Computed values

LDA (VWN) predicts that nickel diselenide (NiSe2) (space group #194) (remark: doubtful: it includes the strain energy of another functional's geometry) has an energy relative to the pyrite phase of 152.3 meV atom⁻¹.

DFT (LDA) predicts that RuS2 (space group P-3m1) (remark: doubtful: it includes the strain energy of another functional's geometry) has an energy relative to the pyrite phase of 467.9 meV atom⁻¹.